1. orthorhombic Y-Pt compound Y2Pt3 [#71]: DFT-r2SCAN mass per unit volume 12.26 g/cm³, electronic density of states at the Fermi level N(EF) 0.503 per eV per atom
2. Ga3IrTeS2 [Cm]: r2SCAN+rVV10 mass per unit volume 7.08 g/cm³, decomposition energy ΔEd (compound minus competing phases) 43 meV/atom, cohesive energy (E_coh) 4.21 eV/atom
3. rhombohedral BP (boron phosphide) [#160]: DFT-r2SCAN mass per unit volume 2.97 g/cm³, decomposition energy ΔEd (compound minus competing phases) 7 meV/atom, cohesive energy (E_coh) 5.27 eV/atom [measured: BP (F-43m): cohesive energy 229 kcal/mol (four-coordinate structure); BP (sphalerite, F-43m): density 2.97 g/cm³ (theoretical (X-ray) density)]
4. Y2RuH6 [Fm-3m]: DFT-PBEsol mass per unit volume 5.45 g/cm³, electronic density of states at the Fermi level N(EF) 0.34 per eV per atom
5. tetragonal Th-Au-Al compound ThAu2Al2 [#129]: DFT-r2SCAN mass per unit volume 11.22 g/cm³, decomposition energy ΔEd (compound minus competing phases) -78 meV/atom, cohesive energy (E_coh) 4.77 eV/atom, electronic density of states at the Fermi level N(EF) 0.36 per eV per atom
6. tetragonal platinum titanium oxide (PtTiO4) [#109]: DFT-PBEsol mass per unit volume 8.00 g/cm³
7. C40 HfSn2: DFT-r2SCAN mass per unit volume 10.34 g/cm³, decomposition energy ΔEd (compound minus competing phases) -2 meV/atom, cohesive energy (E_coh) 4.56 eV/atom, electronic density of states at the Fermi level N(EF) 0.38 per eV per atom
8. rhombohedral calcium lanthanum phosphide (CaLaP) [#160]: r2SCAN+rVV10 mass per unit volume 3.46 g/cm³, cohesive energy (E_coh) 4.37 eV/atom
9. orthorhombic cesium lead oxide (Cs2PbO3) [#63]: DFT-r2SCAN mass per unit volume 6.37 g/cm³, decomposition energy ΔEd (compound minus competing phases) -59 meV/atom, cohesive energy (E_coh) 3.47 eV/atom
10. monoclinic potassium gallium oxide (K3GaO3) [#12]: DFT-r2SCAN mass per unit volume 3.15 g/cm³, decomposition energy ΔEd (compound minus competing phases) -34 meV/atom, cohesive energy (E_coh) 3.76 eV/atom
11. cubic indium germanate: DFT-r2SCAN mass per unit volume 7.00 g/cm³, decomposition energy ΔEd (compound minus competing phases) -8 meV/atom, cohesive energy (E_coh) 4.79 eV/atom
12. BaCdPb3 [I4mm]: DFT-r2SCAN mass per unit volume 8.53 g/cm³, decomposition energy ΔEd (compound minus competing phases) 44 meV/atom, cohesive energy (E_coh) 2.68 eV/atom, electronic density of states at the Fermi level N(EF) 0.39 per eV per atom
13. orthorhombic lithium antimonide (Li2Sb) [#59]: DFT-r2SCAN mass per unit volume 3.84 g/cm³, decomposition energy ΔEd (compound minus competing phases) -2 meV/atom, cohesive energy (E_coh) 2.56 eV/atom, electronic density of states at the Fermi level N(EF) 0.14 per eV per atom [measured: Li2Sb (Mg2Ga type, P-62c): density 3.79 g/cm³ (directly measured density)]
14. orthorhombic SrThO3 (strontium thorate) [#62]: DFT-r2SCAN mass per unit volume 7.19 g/cm³, cohesive energy (E_coh) 6.88 eV/atom [measured: density 7.07 g/cm³ (orthorhombic perovskite, theoretical density)]
15. rhombohedral ordered Ba0.5Sr1.5Pt [#160]: DFT-PBEsol mass per unit volume 5.73 g/cm³, electronic density of states at the Fermi level N(EF) 0.37 per eV per atom
16. tetragonal Gd3Rh2B2N3 [#139]: DFT-r2SCAN mass per unit volume 9.12 g/cm³, decomposition energy ΔEd (compound minus competing phases) 11 meV/atom, cohesive energy (E_coh) 6.32 eV/atom, electronic density of states at the Fermi level N(EF) 0.29 per eV per atom